1. CeTe$_{3}$ (cerium tritelluride) (space group Cmcm, No. 63): PBE+D3(BJ) spin polarisation in the vicinity of the Fermi level 82.11 %, highest spin magnetic moment among all atomic sites 0.629 Bohr magnetons
2. strontium ruthenium tin oxide Sr2RuSnO6 (space group I4/m), N_O center (4-fold site), doped with 8.33% nitrogen: GGA-PBE (remark: not the ground state; doubtful) spin polarisation in the vicinity of the Fermi level -34.96 %, total spin magnetic moment of the cell 2.396 Bohr magnetons
3. Mn$_{2}$GaAl (space group Pmmm, No. 47), (110) surface plane, thickness t = 8.7 Å: PW91 (remark: doubtful) spin polarisation in the vicinity of the Fermi level -38.98 %
4. LiFe$_{6}$Ge$_{4}$ (space group R$\bar{3}$m, No. 166): GGA-PBEsol (remark: doubtful) spin polarisation in the vicinity of the Fermi level -38.20 %
5. FeCl$_{2}$ (iron(II) chloride) (space group P4$_{2}$/mnm, No. 136), (100) surface plane, thickness t = 11.9 Å: GGA-PBE (remark: not the ground state) spin polarisation in the vicinity of the Fermi level -100 %, highest spin magnetic moment among all atomic sites 3.404 Bohr magnetons
6. CoFe, slab cut parallel to the (100) plane, roughly 8 angstroms thick: LDA (remark: doubtful) spin polarisation in the vicinity of the Fermi level -69.97 %
7. NiIrGe (space group P4/nmm), Co substituting for Ni, 25% Co: r2SCAN+rVV10 spin polarisation in the vicinity of the Fermi level -27.13 %, total spin magnetic moment of the cell 3.058 Bohr magnetons, highest spin magnetic moment among all atomic sites 1.655 Bohr magnetons
8. CoIr2 (space group P-3m1), (0001) surface, 6.4 Å film: GGA-PBEsol spin polarisation in the vicinity of the Fermi level 20.26 %, highest spin magnetic moment among all atomic sites 1.753 Bohr magnetons
9. Fe$_{5}$ZnO$_{8}$ (space group F$\bar{4}$3m, No. 216), neutral Fe vacancy defect (6-fold site), 28-site supercell: GGA-PBEsol spin polarisation in the vicinity of the Fermi level -38.68 %, total spin magnetic moment of the cell 15.91 Bohr magnetons, highest spin magnetic moment among all atomic sites 3.655 Bohr magnetons
10. TiVS$_{4}$ (space group P2/m, No. 10): PBE+D3(BJ) (remark: doubtful) spin polarisation in the vicinity of the Fermi level 20.36 %, highest spin magnetic moment among all atomic sites 0.346 Bohr magnetons
11. CoAgAl2 (space group P4/mmm), (110) surface, 8.2 Å film: GGA-PBE (remark: doubtful) spin polarisation in the vicinity of the Fermi level -11.22 %
12. FeB (space group Pnma), (001) surface, 3.9 Å film: LDA spin polarisation in the vicinity of the Fermi level -22.76 %, highest spin magnetic moment among all atomic sites 2.075 Bohr magnetons